Calculated properties

VTaO4 (Cmmm), (100) surface, 6.6 Å film by PBEsol → work function Φ 4.50 eV
Ge₂SSe, neutral antisite sulfur on the germanium sublattice (S_Ge) (next to 1 S and 2 Se) in a sheet, 32-atom cell by PBEsol (remark: doubtful: the k-mesh, or the interpolation on it, may be too coarse) → work function Φ 4.28 eV
1T-chromium ditelluride, two-dimensional structure, 1 layer by PBEsol → work function Φ 5.23 eV
LiCdO₂ (R-3m), (11-20) slab, 8.0 Å film by PBEsol → work function Φ 5.54 eV